DFT results

Formula  Space group  System  Method  Computed band gap [eV]
BiHgZn2I3  Pm  -  rSCAN  0.7
UB2O6  C2/c  sheet, 1 layer  EV93  2.5
Ba2Ca2SbBiS  I4mm  -  r²SCAN  0.9
TaHfVC3 (1 0 0) surface  I4mm  9.4 Å slab  HSE06  0.0
ordered Ga0.5Al0.5As0.5Sb0.5 (1 0 0) surface  Pmm2  10.5 Å slab  HISS  1.2
heazlewoodite-type Ni3Se2 (10-10) surface  -  8.6 Å slab  MS1  0.0
NiVGe (0 1 0) surface  Pnma  3.6 Å slab  HSEsol  0.0
Ag2SiSeTe2  Cmc2_1  -  r²SCAN  0.6
CuNiPdLa2  P2_1/m  -  HSE06  0.0
MgCdSn2O6  R3  -  HSE06  3.5
MoRu6Al5  Immm  (001) surface, 12.7 Å film  HISS  0.0
Al6CuRu3  Amm2  -  TM  0.0